1. theta-Al2O3 [C2/m], Mg on Al's site next to N on O's site, in its lowest form at each charge: DD-r2SCAN (remark: not checked against measurements) V_rel (q = +1, EF = VBM) 8.1 Å3, relaxation volume in charge state +1 with the Fermi level at the conduction band minimum 15.4 Å3